{"compound": "decomposition of surface-bound MoF6 to surface-bound MoF5 and F on Mo(321) with 16.2 coadsorbed B atoms per nm²", "system": "1.11 nm² surface supercell", "method": "rev-vdW-DF2", "remark": "the surface itself rearranges; the search may have missed a lower arrangement of the layer; DFT didn't follow the whole path", "length of the breaking Mo-F bond in the transition state [Å]": 2.47, "absolute value of the transition-state imaginary frequency, frozen slab [1/cm]": 93, "net adsorbate charge at the transition state from Bader analysis [e]": -1.62, "change in forward activation energy on including zero-point energy [eV]": 0.01}